DFT results

rhombohedral Br₆PbSn (R3) was studied in PBE+D3, where its electron effective mass equals 1.35 m_e.

orthorhombic AlN₃ScY (Imm2) was studied in PW91 (remark: doubtful), where its electron effective mass equals 0.30 m_e.